Calculated properties

- NbSe2Br2 (space group P-1, triclinic): r²SCAN+D4 calculated density 5.14 g/cm^3, energy above the convex hull of competing phases -15 meV/atom